| compound | theory | remark | reaction threshold energy from thermochemistry at 0 K [eV] |
|---|---|---|---|
| gas-phase dissociative electron attachment e⁻ + InMe(NHMe) → InMe⁻ + NHMe | CCSD(T)//ωB97X-D3(BJ) | not checked against measurements | 1.16 |
| dissociative electron ionisation of isolated GeH(OH)3 (products: GeH(OH)2, OH⁺, 2 e⁻) | PBE0-D3(BJ)//ωB97X-D3(BJ) | not checked against measurements | 17.29 |